{"formula": "elementary step SiHCl3* → SiCl3* + H* on the Co/Si-terminated CoSi(100) surface precovered by 3.2 Me-amd nm⁻²", "case": "1.56 nm² cell, Me-amd: N,N'-dimethylacetamidinate", "xc": "rev-vdW-DF2", "remark": "the layer has a lower arrangement that the search missed; a lower path may have been missed; the saddle is mainly another motion than the bond's breaking", "Si-H bond length in the transition state (breaking bond) [Å]": 1.60, "magnitude of the TS imaginary frequency with the slab atoms held fixed [1/cm]": 82, "transition-state net Bader charge of the adsorbate [e]": -0.24, "ZPE correction to E_a,fwd [eV]": -0.07}
{"formula": "AlAs", "sg": "F-43m", "case": "As on Al's site at the As core of the 30° Shockley partial, Burgers vector 1/6⟨112⟩, line along ⟨110⟩, glide plane (111), core structure: glide set, with its core atoms paired along the line, one defect per 16.1 Å of line", "xc": "DFT (r2SCAN)", "remark": "this method missed its lab check in Si", "binding energy to the dislocation (positive = attractive) for a mid-gap Fermi level, charge state 0 at the core and +1 in the bulk [eV]": 0.82, "defect–dislocation interaction energy at defect charge q = +1, with attraction counted as positive [eV]": 0.08, "defect–dislocation interaction energy at defect charge q = 0, with attraction counted as positive [eV]": 0.78}